Simulation summary

formula & space group & case & theory & remark & result \\
\hline
Al$_{6}$CuTi$_{7}$ & #10 & neutral oxygen interstitial defect, supercell of 28 atoms & r2SCAN+rVV10 & - & near-Fermi-level density of states (DOS, window half-width ≈ 0.4 eV) 0.792 states/eV per atom \\
Cu$_{2}$Pd$_{5}$Sb & #69 & zinc incorporated on the copper sublattice, 1/8 substitution & HSE06 hybrid DFT & - & near-Fermi-level density of states (DOS, window half-width ≈ 0.4 eV) 0.295 states/eV per atom \\
Ge$_{3}$Si$_{5}$Ta$_{2}$Ti$_{6}$ & #6 & molybdenum incorporated on the tantalum sublattice (next to 3 Ge, 5 Si, 2 Ta and 2 Ti), 1/4 substitution & r2SCAN+SOC & - & near-Fermi-level density of states (DOS, window half-width ≈ 0.4 eV) 0.551 states/eV per atom \\
W2Rh9Zn & P4/mmm & - & optB86b-vdW & - & near-Fermi-level density of states (DOS, window half-width ≈ 0.4 eV) 0.784 states/eV per atom \\
H$_{5}$La$_{2}$ & #141 & neutral hydrogen interstitial, supercell of 28 atoms & GGA-PBEsol & - & near-Fermi-level density of states (DOS, window half-width ≈ 0.4 eV) 0.157 states/eV per atom \\
AlNb$_{5}$ & #12 & tin incorporated on the aluminum sublattice, 1/4 substitution & optB88-vdW & - & near-Fermi-level density of states (DOS, window half-width ≈ 0.4 eV) 0.916 states/eV per atom \\
ScRu2RhGa4 & R-3m & Sn substituting for Ga (next to 6 Ga, 1 Rh, 4 Ru and 3 Sc), 1 in 16 & HSE06 hybrid DFT & - & near-Fermi-level density of states (DOS, window half-width ≈ 0.4 eV) 0.233 states/eV per atom \\
Hf$_{3}$Se$_{4}$Te$_{4}$Ti & #156 & neutral antisite titanium on the tellurium sublattice (site 2 of 4), supercell of 36 atoms & BEEF-vdW & - & near-Fermi-level density of states (DOS, window half-width ≈ 0.4 eV) 0.502 states/eV per atom \\
Ir$_{2}$TaZr & #123 & - & DFT-LDA & - & near-Fermi-level density of states (DOS, window half-width ≈ 0.4 eV) 0.744 states/eV per atom \\
Ag$_{14}$AuBi & #38 & neutral silver-site vacancy (site 5 of 7), supercell of 32 atoms & GGA-PBEsol & - & near-Fermi-level density of states (DOS, window half-width ≈ 0.4 eV) 0.309 states/eV per atom \\
Ir$_{3}$Sc$_{5}$ & #193 & neutral oxygen interstitial defect, supercell of 32 atoms & r2SCAN+D3(BJ) & - & near-Fermi-level density of states (DOS, window half-width ≈ 0.4 eV) 0.698 states/eV per atom \\
Ba$_{2}$Co$_{2}$LaO$_{8}$Ta & #123 & neutral antisite lanthanum on the barium sublattice, supercell of 28 atoms & optB86b-vdW & - & near-Fermi-level density of states (DOS, window half-width ≈ 0.4 eV) 0.451 states/eV per atom; spin polarisation near the Fermi level -71.43 %; total spin magnetic moment of the cell 8.252 μ_B; largest atomic spin magnetic moment 1.953 μ_B \\
CoIrW$_{2}$ & #123 & - & GGA-PBEsol & - & near-Fermi-level density of states (DOS, window half-width ≈ 0.4 eV) 0.594 states/eV per atom \\
Au$_{2}$In$_{3}$Sb & #115 & - & M06-SX & - & near-Fermi-level density of states (DOS, window half-width ≈ 0.4 eV) 0.277 states/eV per atom \\
L12 Fe$_{3}$Pt & #221 & chromium incorporated on the iron sublattice, 1/24 substitution & GGA-PBEsol & doubtful & near-Fermi-level density of states (DOS, window half-width ≈ 0.4 eV) 1.188 states/eV per atom; spin polarisation near the Fermi level -23.63 %; total spin magnetic moment of the cell 57.58 μ_B; largest atomic spin magnetic moment 2.648 μ_B \\
Co$_{4}$Fe$_{3}$Pt & #139 & neutral antisite cobalt on the iron sublattice (14-fold site), supercell of 32 atoms & GGA-PBEsol & - & near-Fermi-level density of states (DOS, window half-width ≈ 0.4 eV) 0.866 states/eV per atom; spin polarisation near the Fermi level -51.80 %; total spin magnetic moment of the cell 60.51 μ_B; largest atomic spin magnetic moment 2.874 μ_B \\
CoNi$_{2}$Pt$_{3}$ & #12 & neutral antisite cobalt on the nickel sublattice (site 2 of 3), supercell of 36 atoms & r2SCAN meta-GGA & doubtful: the cells may be in different spin or electronic states, so their differences needn't come from the stated change & near-Fermi-level density of states (DOS, window half-width ≈ 0.4 eV) 0.902 states/eV per atom; spin polarisation near the Fermi level -60.09 % \\
Cd$_{3}$S$_{4}$Sn & #123 & neutral cadmium-site vacancy (site 2 of 2), supercell of 32 atoms & OFR2 & - & near-Fermi-level density of states (DOS, window half-width ≈ 0.4 eV) 0.182 states/eV per atom \\
TiIrRhGa & I-4m2 & neutral Ga vacancy, 32-atom cell & MVS & - & near-Fermi-level density of states (DOS, window half-width ≈ 0.4 eV) 0.340 states/eV per atom \\
SrPdAgGe2 & I-4m2 & Ga substituting for Ge, 1 in 10 & r2SCAN+D3(BJ) & - & near-Fermi-level density of states (DOS, window half-width ≈ 0.4 eV) 0.435 states/eV per atom \\
Ag$_{5}$Pt$_{4}$ & #139 & zinc incorporated on the platinum sublattice, 1/12 substitution & HSE06 hybrid DFT & - & near-Fermi-level density of states (DOS, window half-width ≈ 0.4 eV) 0.343 states/eV per atom \\
SrPt3P & Pm & - & r2SCAN+rVV10 & - & near-Fermi-level density of states (DOS, window half-width ≈ 0.4 eV) 0.476 states/eV per atom \\
PdNi3B2 & Fmm2 & neutral Pd vacancy, 36-atom cell & HSE06 hybrid DFT & - & near-Fermi-level density of states (DOS, window half-width ≈ 0.4 eV) 0.372 states/eV per atom \\
C$_{2}$Hf$_{4}$InZn & #187 & - & rev-vdW-DF2 & - & near-Fermi-level density of states (DOS, window half-width ≈ 0.4 eV) 0.486 states/eV per atom \\
Ag$_{4}$Zn$_{3}$ & #191 & gold incorporated on the silver sublattice (14-fold site), 6.25% Au-doped & GGA-PBEsol & - & near-Fermi-level density of states (DOS, window half-width ≈ 0.4 eV) 0.330 states/eV per atom \\
Sn$_{5}$Te$_{7}$ & #164 & antimony incorporated on the tin sublattice (site 3 of 3), 20% Sb-doped & HISS & - & near-Fermi-level density of states (DOS, window half-width ≈ 0.4 eV) 0.424 states/eV per atom \\
Cr3C2 & Cmcm & Si substituting for C (6-fold site), 1 in 12 & HSE06 hybrid DFT & doubtful: the run may have ended in a false, metastable or unconverged electronic or spin state & near-Fermi-level density of states (DOS, window half-width ≈ 0.4 eV) 0.489 states/eV per atom \\
Ag3Zn4Al2 & C2/m & - & GGA-PBEsol & - & near-Fermi-level density of states (DOS, window half-width ≈ 0.4 eV) 0.311 states/eV per atom \\
CaIn$_{2}$SnTe$_{4}$ & #10 & cadmium incorporated on the indium sublattice (site 2 of 2), 1/8 substitution & HSE06 hybrid DFT & - & near-Fermi-level density of states (DOS, window half-width ≈ 0.4 eV) 0.328 states/eV per atom \\
Al$_{2}$Co$_{3}$Ga & #123 & lead incorporated on the gallium sublattice, 1/4 substitution & TASK & - & near-Fermi-level density of states (DOS, window half-width ≈ 0.4 eV) 0.433 states/eV per atom; spin polarisation near the Fermi level 33.72 %; total spin magnetic moment of the cell 3.868 μ_B; largest atomic spin magnetic moment 0.530 μ_B \\
AsCo$_{2}$Sc$_{5}$ & #69 & - & GGA-PBEsol & - & near-Fermi-level density of states (DOS, window half-width ≈ 0.4 eV) 1.020 states/eV per atom \\
Mo$_{2}$RhTa$_{3}$ & #123 & tungsten incorporated on the molybdenum sublattice, 1/8 substitution & SOGGA & - & near-Fermi-level density of states (DOS, window half-width ≈ 0.4 eV) 0.649 states/eV per atom \\